DFT results

[PBEsol] InAlS2 in C2: E_f = -0.75 eV/atom
[PBEsol] AuSb in P21/m: E_f = -0.06 eV/atom